Q: What does HSE06 on r2SCAN geometries give for SnO2 (P42/mnm) doped on the Sn site at an atomic ratio Ta/(Ta + Sn) = 3.12% (8.6×10²⁰ cm⁻³) (neutral dopants arranged periodically, fixed undoped r2SCAN cell, without spin-orbit interaction) (remark: not checked against measurements)?
A: The mean energy of the second-lowest Ta d level in the conduction band (above the valence band edge) is 5.59 eV, the bottom of the second-lowest Ta d level in the conduction band (above the valence band edge) is 5.20 eV, the top of the second-lowest Ta d level in the conduction band (above the valence band edge) is 5.75 eV, the filling of the second-lowest Ta d level in the conduction band is 0.0 % and the share on Ta of the second-lowest Ta d level in the conduction band is 65 %.

Task: estimate the LAK on r2SCAN geometries result for SnO2 (P42/mnm) doped on the Sn site at an atomic ratio Ta/(Ta + Sn) = 2.08% (5.7×10²⁰ cm⁻³) (neutral dopants arranged periodically, fixed undoped r2SCAN cell, without spin-orbit interaction) (remark: not checked against measurements).
Answer: mean energy of the second-lowest Ta d level in the conduction band (above the valence band edge) 4.52 eV, bottom of the second-lowest Ta d level in the conduction band (above the valence band edge) 4.27 eV, top of the second-lowest Ta d level in the conduction band (above the valence band edge) 4.65 eV, filling of the second-lowest Ta d level in the conduction band 0.0 % and share on Ta of the second-lowest Ta d level in the conduction band 61 %